Formula	Case	Theory	Remark	Result
gaseous Fe(C4H6)(CO)2	name: (butadiene)dicarbonyliron	G0W0@ωB97X-D3(BJ)//ωB97X-D3(BJ)	not checked against measurements; a ground state's spin is unsure	binding energy of occupied level 13, counted from the highest, with levels of like energy grouped 13.1 eV; binding energy of occupied level 14, counted from the highest, with levels of like energy grouped 14.2 eV; binding energy of occupied level 15, counted from the highest, with levels of like energy grouped 14.2 eV; binding energy of occupied level 16, counted from the highest, with levels of like energy grouped 14.6 eV; binding energy of occupied level 17, counted from the highest, with levels of like energy grouped 14.8 eV; binding energy of occupied level 18, counted from the highest, with levels of like energy grouped 15.0 eV
neutral complex [WO₂(C₂HO₄)₂(C₂H₂O₄)(H₂O)] in water	distorted octahedral, singlet, ligand bound by 3 carboxyl O, protonated at carboxyl O ×4; ligand, in any protonation state: oxalate	B3LYP-D4/C-PCM with no outer waters	-	distance from the most positive H to its bonded O atom 0.973 Å; zero-point energy correction 411.1 kJ/mol; tungsten coordination number (CN) 6
(1̄11)-oriented monoclinic HfO₂ after surface hydroxylation (2.3 × 10¹⁴ terminal and 2.3 × 10¹⁴ bridging OH groups/cm²)	Cl atom (bonded to Nb; Cl-Nb 2.33 Å) of intact adsorbed NbCl5, adsorbed at an areal density of 0.76/nm²	HSE06 ΔSCF on r2SCAN+rVV10 geometries	not checked against measurements; a bond of the surface opens	Cl 2p3/2 chemical shift referenced to gas-phase NbCl₅, mean of 5 Cl bonded to Nb -2.23 eV
bond cleavage in HCOOH* yielding HCOO* and H* on the (101̄5) facet of Ru after preadsorption of 1.8 C5H4Et per nm²	A = 1.69 nm²	rev-vdW-DF2	-	d(O–H) at the transition state for the bond being cleaved 1.32 Å; imaginary frequency of the transition state (magnitude, rigid slab) 1069 cm⁻¹; net adsorbate charge at the transition state from Bader analysis -0.41 e; ZPE correction to E_a,fwd -0.17 eV